| Compound | System | Method | Remark | Mean Z* of Nd [e] | Mean Z* of Zr [e] | Mean Z* of O [e] |
|---|---|---|---|---|---|---|
| t-ZrO₂:Nd (P42/nmc) with 6.25% Nd on the cation sublattice and 1.56% charge-compensating V_O on the O sublattice | in-plane lattice fixed to the polar phase's (111) plane at +2% biaxial strain, most stable orientation of this phase, one Zr₃₀Nd₂O₆₃ special quasirandom structure | r²SCAN+rVV10 | the tetragonal cell is distorted, and is tetragonal only on average | 4.12 | 5.36 | -2.68 |